Al₅In₃P₂As₂Sb₄ (Cm, No. 8), (010) in-plane biaxial strain of -0.8% by GGA-PBEsol => strain energy per atom 1.275 meV per atom, average in-plane stress (tensile positive) -0.936 GPa
NbW₂CN₂ (P-6m2, No. 187), uniaxial strain ε = -2.4% along [0001] by GGA-PBEsol => DOS within ~0.2 eV of EF 0.261 states/eV per atom
TaW₇ (P2/m, No. 10), uniaxial strain ε = -1.5% along [001] by GFN1-xTB (tight binding) => strain energy per atom 4.225 meV per atom, uniaxial stress σ (positive in tension) -5.686 GPa
TaWSe4, sheet by GGA-PBE => E_form -0.67 eV/atom